O vacancy with added F near the interface of Al-doped HfO<sub>2</sub>/SiO<sub>2</sub> on Si(001), 0.5 Å into the amorphous SiO2 from interface 2, the first interface of SiO2 with HfO2
functional: HISS
remark: one site in one model; the passivant doesn't stay bonded at the defect; not checked against measurements
passivation reaction energy (negative if exothermic) exchanging atoms with F2 molecules (Fermi level at mid-gap of Si): -4.55 eV
passivation reaction energy (negative if exothermic) from HF, releasing 1/2 H2 (Fermi level at mid-gap of Si): -1.51 eV

zinc blende GaAs (space group F-43m, no. 216), vacancy-Si pair (Va<sub>As</sub>–Si<sub>Ga</sub>), charge 0, Cs symmetry, local vibrational mode: the highest of 3
functional: r²SCAN
share of the mode's kinetic energy (on the defect's Si): 0.71
share of the mode's kinetic energy (on an As 2.44 Å from the defect's Si, the higher in share of 2 such): 0.13
share of the mode's kinetic energy (on an As 2.44 Å from the defect's Si, the lower in share of 2 such): 0.13
angle of the motion from a ⟨110⟩ direction (for the defect's Si): 0 degrees

GaP:O (F-43m, N_O = 7.7×10²⁰ cm⁻³, 3.12% of P sites), periodically repeated neutral dopants, lattice constants fixed at the undoped r2SCAN values, no SOC
functional: r²SCAN
remark: not checked against measurements; one dopant per cell can't show mixed charge states
number of free carriers per dopant in the host's bands: 0.00

elementary step cyclo[CH<sub>2</sub>CH<sub>2</sub>CH<sub>2</sub>CH<sub>2</sub>CH<sub>2</sub>CH<sub>2</sub>]* → cyclo[CH<sub>2</sub>CH<sub>2</sub>CH<sub>2</sub>CH<sub>2</sub>CH<sub>2</sub>CH]* + H* on the Al/Ru-terminated RuAl(110) surface
functional: r²SCAN+rVV10//rev-vdW-DF2
remark: not checked against measurements; the slab's lower magnetic state isn't used
reaction energy (each species adsorbed separately): -0.10 eV

amorphous Ga-Zn-O with Ga:Zn = 1:2, O atom (bonded to 1 Ga and 2 Zn; 2.64 Å from the defect) at an O vacancy holding one H (charge +1; as H on metal; the missing O was bonded to 1 Ga and 2 Zn; nearest metals Ga at 1.7 Å, Zn at 2.0 Å, Zn at 2.1 Å, Ga at 3.0 Å and Zn at 3.4 Å)
functional: LAK on r²SCAN geometries
remark: such values missed their lab check; a learned potential made the glass; the sign means little, as η is near 1
quadrupole coupling C_Q of ¹⁷O: -3.49 MHz

Al vacancy near the interface of SiO<sub>2</sub> on the polar faces of Al<sub>0.25</sub>Ga<sub>0.75</sub>N, 0.6 Å into the Al0.25Ga0.75N from interface 1, the metal face, (0001), of Al0.25Ga0.75N against SiO2, at a site bonded to 3 N + 1 O
functional: HSE
remark: one site in one model; one charge is only metastable; the defect moves or rebonds away from this site; includes a wider rearrangement of the stack; not converged with the cell's size; this method missed its lab check
vertical level above valence band of Al0.25Ga0.75N (charge +4 to +3): 0.81 eV
relaxation energy after the vertical transition (charge +4 to +3): 0.87 eV
vertical level above valence band of Al0.25Ga0.75N (charge +3 to +4): -0.63 eV
relaxation energy after the vertical transition (charge +3 to +4): 0.57 eV
mass-weighted displacement ΔQ between the charge states (+4/+3): 3.7 amu^½ Å

otherwise uncovered silicon (001) surface with 2×1 periodicity, reaction SbH2* → SbH* + H* (decomposition of an adsorbed fragment; the group's H moves to a surface Si atom that is three or more bonds from its site, and its Sb atom bonds to a surface Si atom that is bonded to its site) at the two atoms of one dimer (Si-SbH2 and Si-H), cell cross-section 2.36 nm² parallel to the surface
functional: HSE06-D3(BJ)//r²SCAN+rVV10
remark: not checked against measurements; a bare dimer is flat rather than buckled in some state
reaction energy: -0.31 eV
reaction energy (to the product, at the best site found): -1.31 eV

amorphous Ga-Zn oxide (Ga:Zn = 1:5), Zn atom (bonded to 4 O; 3.18 Å from the defect) at interstitial H (charge -1; as H on metal; nearest metals Zn at 1.6 Å, Zn at 1.7 Å, Zn at 2.8 Å, Zn at 3.1 Å and Zn at 3.2 Å)
functional: HSE06 on r²SCAN geometries
remark: such values missed their lab check; a learned potential made the glass; usually not the lowest form at this charge; includes a lasting rearrangement of the glass
quadrupole coupling C_Q of ⁶⁷Zn: -21.1 MHz

cubic SrTiO3 (Pm-3m) with Sb on 3.7% of the Ti sites (6.2×10²⁰ cm⁻³), periodic array of neutral dopants, at the undoped r2SCAN lattice, no spin-orbit coupling
functional: r²SCAN
remark: the same calculation in HSE06 missed its lab check; forms that distort the whole host were lower
calculated change in the band gap on doping (between the host-like band edges): 0.109 eV

reactant-side complex (gas-phase ligand exchange, GaF<sub>3</sub> + SiCl(CH<sub>3</sub>)<sub>3</sub> → GaClF<sub>2</sub> + SiF(CH<sub>3</sub>)<sub>3</sub>), singlet state
functional: ωB97X-D3(BJ)
Ga-F distance (bond that the reaction breaks): 1.76 Å
Ga-F Mayer bond order (bond that the reaction breaks): 0.92
Si-Cl distance (bond that the reaction breaks): 2.17 Å
Si-Cl Mayer bond order (bond that the reaction breaks): 0.81
Ga-Cl distance (bond that the reaction forms): 2.38 Å
Ga-Cl Mayer bond order (bond that the reaction forms): 0.46

alpha-quartz SiO<sub>2</sub>, Hf-Al pair (Hf<sub>Si</sub>–Al<sub>Si</sub>), q = 0, point group C1
functional: HSE06 at r²SCAN's lattice
mean distance from Al to 4 O neighbours (for the defect's Al): 1.736 Å

amorphous Ga-Zn oxide (Ga:Zn = 1:1), O atom (bonded to 3 Ga; 3.52 Å from the defect) at interstitial H (charge -1; as a hydroxyl; nearest metals Zn at 2.6 Å, Ga at 2.6 Å, Zn at 2.7 Å, Zn at 2.8 Å and Ga at 2.9 Å)
functional: LAK on r²SCAN geometries
remark: such values missed their lab check; a learned potential made the glass; metals trap two of the electrons
quadrupole coupling C_Q of ¹⁷O: 4.54 MHz

zinc blende ZnS, vanadium-for-Zn substitution
functional: HSE
remark: this method missed its lab check on levels
zero phonon line (hole capture at charge 0): 1.79 eV
relaxation energy (hole capture at charge 0): 0.47 eV
mean phonon energy (hole capture at charge 0): 35 meV
lower bound on the Huang Rhys factor (hole capture at charge 0): 13.7
classical barrier to nonradiative capture (hole capture at charge 0): 0.91 eV
emission peak if radiative (hole capture at charge 0): 1.31 eV

a (111) superlattice of rock-salt SrO and BaO, 2 and 2 cation planes in turn, stress-free, space group R-3m, pseudocubic axes a ≤ b ≤ c, single domain at 0 K and fixed strain
functional: r²SCAN+rVV10 with PBEsol's Born charges and ε∞
remark: not checked against measurements
lowest principal static permittivity: 27.4
middle principal static permittivity: 30.0
highest principal static permittivity: 30.0

Mo/o-Hf<sub>0.5</sub>Zr<sub>0.5</sub>O<sub>2</sub>/Mo stack in short circuit ((001)-oriented Pca2_1 film, (110)-oriented metal), 8 cation planes thick, ordered alloy, bcc Mo strained to fit the film, single domain, polarization counted from cubic fluorite, with In in place of all the outermost cations and 1/2 O removed for each outermost cation at its top interface, at the bottom electrode
functional: LDA on r²SCAN+rVV10 geometries
remark: the same calculation in r2SCAN+rVV10 missed its lab check; an interface reacted; includes any change in the interface's bonding
change in the electron barrier on polarization switching (pointing away from the electrode minus toward it): 0.29 eV

amorphous In-Zn-O with In:Zn = 1:5, O atom (bonded to 2 In and 1 Zn; to 2 In and 2 Zn without the defect; 2.43 Å from the defect) at an O vacancy holding two H (charge 0; as two H on metals; the missing O was bonded to 2 In and 2 Zn; nearest metals Zn at 1.9 Å, In at 2.2 Å, In at 2.5 Å, Zn at 2.7 Å and Zn at 3.6 Å)
functional: r²SCAN
remark: not checked against measurements; a learned potential made the glass; with the core hole its sign may differ
initial-state O 1s binding-energy shift (relative to its element's mean in the defect-free film): -0.03 eV
initial-state O 1s binding-energy shift (relative to the same atom without the defect): -0.10 eV

B4 ZnO, vacancy-N pair (Va<sub>Zn</sub>–N<sub>O</sub>), defect charge -2, Cs point symmetry
functional: RPBE at r²SCAN's lattice
mean distance from N to 3 Zn neighbours (for the defect's N): 1.897 Å

reaction Cu(dmap)2* → Cu(CH3N(CH3)CH2C(CH3)O)(dmap)* + H* on Al-terminated θ-CuAl2(001), dmap: 1-dimethylamino-2-propoxide
functional: rev-vdW-DF2
remark: this method puts whole depositions too far uphill; a bond is so stretched that an adsorbate may be little more than its pieces
reaction energy (each species adsorbed separately): 0.27 eV

amorphous oxide with a metal composition of In:Ga:Zn = 10:1:1, O atom (bonded to 3 In and 1 Zn; 3.51 Å from the defect) at an O vacancy with one H 3.1 Å away (charge -1; as H on metal; the missing O was bonded to 4 In; the metals nearest to the vacant site are In at 1.7 Å, In at 1.9 Å, In at 2.2 Å, In at 3.1 Å and In at 3.7 Å)
functional: r²SCAN
remark: not checked against measurements; a learned potential made the glass; it may ionize in a larger cell; metals trap two of the electrons, and in HSE06 such forms are almost never as stable as charge +1; without the cell's charged background, about 0.2 eV higher per unit of positive charge; with the core hole its sign may differ
initial-state O 1s binding-energy shift (relative to its element's mean in the defect-free film): 0.26 eV
initial-state O 1s binding-energy shift (relative to the same atom without the defect): 0.09 eV

an O vacancy near the interface of SiO2 on relaxed Si0.25Ge0.75(001), 1.6 Å into the amorphous SiO2 from interface 2, at a site bonded to 2 Si, Fermi level at the VBM of Si0.25Ge0.75, against O2 molecules
functional: HISS
remark: one site in one model; not checked against measurements
formation energy (charge +2): 8.03 eV
formation energy (charge +1): 8.00 eV
formation energy (charge 0): 5.57 eV

amorphous In-Ga-Zn oxide (In:Ga:Zn = 1:3:6), O atom (of a hydroxyl; neighbours Zn at 1.96 Å (which has 4 O), Zn at 2.00 Å (4 O), Zn at 2.21 Å (4 O); H at 0.979 Å; 0.98 Å from the defect) at interstitial H (charge +1; as a hydroxyl; nearest metals Zn at 2.4 Å, Zn at 2.4 Å, Zn at 2.6 Å, Ga at 2.8 Å and Zn at 2.8 Å)
functional: r²SCAN with half a core hole
remark: such values missed their lab check; a learned potential made the glass; includes a lasting rearrangement of the glass
shift of the onset of the O K-edge absorption (relative to the same atom without the defect): 2.52 eV
shift of the centroid of the O K-edge absorption (relative to the same atom without the defect): 1.14 eV

amorphous oxide with a metal composition of In:Ga:Zn = 4:1:1, O atom (neighbours Zn at 2.05 Å (which has 4 O), In at 2.15 Å (5 O), In at 2.16 Å (6 O), In at 2.41 Å (6 O); 2.56 Å from the defect) at an O vacancy (charge +2; the missing O was bonded to 3 In and 2 Zn; nearest metals In at 2.3 Å, Zn at 2.5 Å, In at 2.5 Å, Zn at 2.5 Å and In at 2.6 Å)
functional: HSE06 ΔSCF on r²SCAN geometries
remark: not checked against measurements; a learned potential made the glass; includes a lasting rearrangement of the glass; without the cell's charged background, about 0.2 eV higher per unit of positive charge
core-level O 1s binding-energy shift (relative to its element's mean in the defect-free film): 0.08 eV

excess Ag atom in non-crystalline W<sub>50</sub>Si<sub>20</sub>N<sub>30</sub>, inserted into the largest voids, then relaxed, average over sites
functional: r²SCAN
remark: a learned potential made the glass
Bader charge of Ag (at the easiest hop's saddle): -0.19 e
Bader volume of Ag (at the easiest hop's saddle): 16.9 Å³
magnetic moment of Ag (at the easiest hop's saddle): 0 μB
distance from Ag to its nearest atom (at the easiest hop's saddle): 2.32 Å

4H-SiC, O-Ti pair (O<sub>i</sub>–Ti<sub>Si</sub>), 4H polytype, charge +1, spin 1/2, on the quasi-cubic site of Si, about Cs symmetry, nucleus: Si with 4 C at 1.87 to 1.91 Å, 4.75 Å from the atom with the most spin
functional: DD-PBE0 on HSE06 geometries
remark: the isotropic part lacks core polarization
isotropic ²⁹Si hyperfine coupling a: -16.5 MHz
axial ²⁹Si hyperfine coupling b (A∥ = a + 2b): -3.44 MHz